SiHMe3 adsorbed on bare Ir(111), coverage 0.98 per nm², reacted: split into SiC3H9 (on Ir) and H (on Ir), 1 Si-H bond opened | rev-vdW-DF2 (remark: the same calculation in r2SCAN+rVV10 missed its lab check; other products may be lower) | reactive adsorption energy from the gas (negative if exothermic): -1.62 eV
HI adsorbed on Ru(0001), with a quarter layer of O in hcp hollows (2×2), coverage 0.99 per nm², reacted: split into I (on Ru) and H (on Ru), 1 I-H bond opened | r2SCAN+rVV10 (remark: not checked against measurements; other products may be lower) | reactive adsorption energy from the gas (negative if exothermic): -2.41 eV
SiCl4 adsorbed on the clean β-Si3N4(10-10) surface, coverage 0.76 per nm², reacted: split into SiCl2 (on N) and 2 × Cl (on Si), 2 Si-Cl bonds opened | rev-vdW-DF2//r2SCAN+rVV10 (remark: not checked against measurements; other products may be lower) | reactive adsorption energy from the gas (negative if exothermic): -6.22 eV
F2 adsorbed on bare θ-TaN(0001), ending in Ta, coverage 1.12 per nm², reacted: split into 2 × F (on Ta), 1 F-F bond opened | RPBE (remark: the same calculation in r2SCAN+rVV10 missed its lab check; the surface is metastable, as it has a lower form) | reactive adsorption energy from the gas (negative if exothermic): -8.98 eV
HBr adsorbed on amorphous Si2N2O with 1.7 NH2, 3.4 OH and 3.4 NH per nm², coverage 0.85 per nm², reacted: split into Br (unbound) and H (on N), 1 Br-H bond opened | r2SCAN+rVV10 (remark: not checked against measurements; one small patch, and a learned potential made the glass; the surface is metastable, as it has a lower form; other products may be lower) | reactive adsorption energy from the gas (negative if exothermic): -1.23 eV
pyridine adsorbed on Si(100)-(2×1), with one F on each dimer atom, coverage 0.85 per nm², reacted: its N on 1 Si, 1 of its C on 1 Si, inserted into a surface bond, and in the surface 1 Si-Si bond opened | HSE06-D3//r2SCAN+rVV10 (remark: not checked against measurements; other products may be lower) | reactive adsorption energy from the gas (negative if exothermic): -0.66 eV
SiH2(NHtBu)2 adsorbed on TiN(111), with a full layer of O in the places of the next N, coverage 0.68 per nm², reacted: its Si on 1 O, rearranged, and in the adsorbate 1 Si-H bond opened and 1 N-H bond formed | rev-vdW-DF2 (remark: not checked against measurements; an idealized termination; other products may be lower) | reactive adsorption energy from the gas (negative if exothermic): -2.51 eV
MoO2Cl2 adsorbed on bare rutile SnO2(110), coverage 0.78 per nm², reacted: split into MoO2Cl (on O and Sn) and Cl (on Sn), 1 Mo-Cl bond opened | RPBE-D3//r2SCAN+rVV10 (remark: not checked against measurements; depends on the slab's thickness; other products may be lower) | reactive adsorption energy from the gas (negative if exothermic): -2.27 eV
HfCl4 adsorbed at the hydroxylated (111) facet of bixbyite-structured In2O3 bearing 3.4 bridging OH groups per nm², coverage 0.56 per nm², reacted: split into HfCl3 (on In and O) and Cl (on In), 1 Hf-Cl bond opened | ωB97M-V//r2SCAN+rVV10 (remark: not checked against measurements; other products may be lower) | reactive adsorption energy from the gas (negative if exothermic): -3.76 eV
HfI4 adsorbed on the hydroxylated monoclinic HfO2 (-111) surface (2.3 terminal OH/nm² and 2.3 bridging OH/nm²), coverage 0.76 per nm², reacted: split into HfI3 (on Hf and O) and I (on Hf), 1 Hf-I bond opened | ωB97M-V//r2SCAN+rVV10 (remark: not checked against measurements; other products may be lower) | reactive adsorption energy from the gas (negative if exothermic): -3.59 eV
HBr/Ge(100)-(2×1) with OH and H on opposite ends of each dimer and every OH on the same side of the row, coverage 0.78 per nm², reacted: split into Br (unbound) and H (on O), 1 Br-H bond opened | r2SCAN+rVV10 (remark: not checked against measurements; other products may be lower) | reactive adsorption energy from the gas (negative if exothermic): -0.95 eV
Hf(NMe2)4 adsorbed on hydroxylated anatase TiO2(001), with 4.7 terminal OH per nm², coverage 0.78 per nm², reacted: HfC8H25N4 (with H from the surface, on O and Ti) | r2SCAN+rVV10 (remark: not checked against measurements; the real surface's reconstruction is left out; other products may be lower) | reactive adsorption energy from the gas (negative if exothermic): -2.61 eV